DFT (PBEsol) run on P replacing Si at a (110) twin boundary in NiSi (MnP-type), 1.47 solutes per nm² of boundary (remark: not checked against measurements) finished: ΔE_seg, most stable site, referenced to the like site in bulk NiSi (negative for binding) = -0.07 eV